Formula  Space group  System  Functional  Remark  Result
MnCrPt6  P4/mmm, No. 123  -  LDA (VWN)  -  D(E) averaged from about 0.4 eV below to about 0.4 eV above EF 1.022 states/eV per atom; spin polarisation near the Fermi level 53.10 %; highest spin magnetic moment among all atomic sites 3.643 μB
Ca2AuBi(1 1 0) surface  Fm-3m, No. 225  7.9 Å film  r²SCAN  doubtful  WF 3.26 eV
MgMoO4 (magnesium molybdate)  C2/c, No. 15  -  HSE06+D3  -  mean interlayer d-spacing 6.204 Å
Co3Pt3Ni  R3m  Pd substituting for Pt (next to 3 Ni and 9 Pt), 8.33% Pd  GGA-PBEsol  -  lattice parameter a 2.644 Å; cell parameter along the c axis 44.17 Å; average nearest-neighbor distance at the 12-coordinate dopant site 2.694 Å; ΔV_atom/V_atom -0.246 %
SrAcO2I  I4mm  -  GGA-PBEsol  -  Voigt–Reuss–Hill shear modulus 17.20 GPa; Young's modulus E in the Hill approximation 44.42 GPa; elastic stiffness coefficient c11 92.08 GPa; elastic stiffness coefficient c12 27.49 GPa; elastic stiffness coefficient c13 17.07 GPa; elastic stiffness coefficient c33 40.49 GPa
Rh4InSe8  F-43m, No. 216  -  OFR2  -  D(E) averaged from about 0.4 eV below to about 0.4 eV above EF 0.574 states/eV per atom
AgP3O8  C2/m, No. 12  -  GGA-PBEsol  without LO-TO splitting  highest-frequency Γ mode without LO–TO splitting 1266 cm⁻¹
Ta6Nb  R-3  (11-20) surface, 12.3 Å film  HSE  doubtful: it includes the strain energy of another functional's geometry  surface energy γ 2.89 J/m²
ZrTi3V8  P3m1  -  HSE  doubtful: it relaxed to a cell whose proportions differ from the given one's by over 8%  D(E) averaged from about 0.4 eV below to about 0.4 eV above EF 0.977 states/eV per atom
ordered Al1.5In0.5Ge2O7  R-3m, No. 166  -  r²SCAN  doubtful: the cell and its end members may not have kept one structure  ΔE_mix vs. Fd-3m In2Ge2O7 and Fd-3m Al2Ge2O7 -0.965 meV per atom
Ti4Ni2Al5  P2/m, No. 10  -  GGA-PBEsol  -  formation energy per atom -0.43 eV per atom
PbTi3O7  P21/m  Au substituting for Pb, 1 in 4  GGA-PBEsol  doubtful: the moment doesn't fit the electron count, so bands are partly filled on this k-mesh  total spin moment per cell 0.778 μB; highest spin magnetic moment among all atomic sites 0.351 μB
Cu3AgO4  Fmmm, No. 69  -  HSE  -  bulk modulus B0 137 GPa
Nb2RhAl3  P63/mmc, No. 194  V_Rh^{0} defect, 36-atom cell, from the pure elements  MACE-MPA-0 (machine-learned potential)  -  ΔEf 2.76 eV
Ta2TiO6  P42/mnm, No. 136  -  r²SCAN  -  cell volume per atom 11.6 A^3/atom
Ga2Al3AsSb4  Cm  -  GGA-PBEsol  -  bulk modulus B0 56 GPa
ordered Sn0.25Ge0.75  C2, No. 5  V_Ge^{0} defect (site 3 of 5), 36-atom cell, Sn-rich  mBEEF  doubtful: it includes the strain energy of another functional's geometry  ΔEf 2.55 eV
In5Al2N3As4  R3m, No. 160  Sn_In defect (site 5 of 5), 1 in 15  r²SCAN  -  lattice parameter a 3.896 Å; cell parameter along the c axis 67.29 Å; mean distance between the dopant and the closest atom 2.088 Å; ΔV_atom/V_atom 0.640 %
Au5Zn2(0 0 1) surface  C2/c, No. 15  3.7 Å film  GGA-PBEsol  doubtful  WF 4.56 eV
Na2LiIrCl6  R3, No. 146  V_Li^{0} defect, 40-atom cell  r²SCAN  -  mean outward NN displacement Δr around the defect 0.124 Å; maximum displacement of a host atom from its unrelaxed position 0.366 Å
Mg2VI6  P-31m, No. 162  2D form, 2 layers  r²SCAN  -  calculated electronic band gap 2.39 eV
LaCrS3  Pnma, No. 62  -  AM05  -  magnetic moment 0.60 μB/atom
SnGe7Se7Te  Pmm2  neutral Se vacancy (site 1 of 5), 32-atom cell, from the pure elements  r²SCAN  doubtful: the cell's symmetry or starting geometry may have kept it from a lower structure  ΔEf 2.90 eV
BaFe2Si2(1 0 1) surface  I4/mmm, No. 139  11.4 Å film  GGA-PBEsol  -  surface energy γ 1.51 J/m²
Mn2SnS6  C2/m, No. 12  Mn_i^{0} defect, 27-atom cell, from the pure elements  r2SCAN+rVV10  -  ΔEf -1.44 eV
Ba2Au4ZnGe3  P-4m2, No. 115  -  GGA-PBEsol  -  formation energy per atom -0.55 eV per atom
CoPdNi4  P4mm, No. 99  -  r²SCAN  -  elastic stiffness coefficient c13 165.6 GPa; elastic stiffness coefficient c33 276.4 GPa; elastic stiffness coefficient c44 127.8 GPa; highest spin magnetic moment among all atomic sites 2.066 μB; Hill-averaged Poisson ratio 0.307; isotropic aggregate VP 5.848 km/s
HfSn2S2Se4  -  V_S^{0} defect in a sheet, 27-atom cell  GGA-PBEsol  doubtful  EA 5.25 eV
YSi3  I4/mmm, No. 139  Gd_Y defect (site 1 of 2), 1 in 8  GGA-PBEsol  -  lattice parameter a 7.145 Å; cell parameter along the c axis 10.74 Å; average nearest-neighbor distance at the 12-coordinate dopant site 2.986 Å; ΔV_atom/V_atom 0.065 %
infinite-layer SrCuO2  -  As_Cu defect, 1 in 8  GGA-PBEsol  -  D(E) averaged from about 0.4 eV below to about 0.4 eV above EF 0.196 states/eV per atom
YbAu4  C2/m, No. 12  Cd_Au defect, 1 in 24  HSE12  -  D(E) averaged from about 0.4 eV below to about 0.4 eV above EF 0.263 states/eV per atom
MgLaNi2Si2  P-3m1, No. 164  V_La^{0} defect, 24-atom cell, from the pure elements  GGA-PBEsol  -  ΔEf 4.44 eV